HSE gives PbSnTe₂ [P-1] (P-1 ordered phase) (remark: doubtful: it includes the strain energy of another functional's geometry) a configurational energy (C2/m ordering taken as zero) of 0.822 meV/atom.